Calculated properties

| formula | symmetry | system | functional | remark | result |
|---|---|---|---|---|---|
| a-GaZnO (Ga:Zn = 1:5) | - | O atom (bonded to 4 Zn; 3.96 Å from the defect) at interstitial H (charge +1; as a hydroxyl; nearest metals Zn at 2.4 Å, Zn at 2.6 Å, Zn at 2.6 Å, Zn at 2.6 Å and Zn at 2.7 Å) | r²SCAN | not checked against measurements; a learned potential made the glass; without the cell's charged background, about 0.2 eV higher per unit of positive charge; with the core hole its sign may differ | initial-state ΔBE(O 1s) vs. the O mean in the defect-free film 0.14 eV; change in the atom's initial-state O 1s binding energy on introducing the defect 0.07 eV |
| the reaction CH3C(C)CH3* → CH3C(C)CH2* + H* on W(110) | - | - | optB88-vdW//rev-vdW-DF2 | not checked against measurements | ΔE_rxn (species adsorbed separately) -0.57 eV |
| Ba₃Pt₄Al₄ | Cmcm | r2SCAN structure, axes b < a < c | GGA-PBEsol | - | G/A (ballistic) across (111) 0.264 ×10¹⁵ S/m² |
| breakdown of CH₂CH already adsorbed on Al-terminated θ-CuAl₂(001) into co-products CH₂* and CH* | - | - | r2SCAN+rVV10//rev-vdW-DF2 | the same calculation in rev-vdW-DF2 missed its lab check | barrier height from the adsorbed reactant to the transition state 1.70 eV |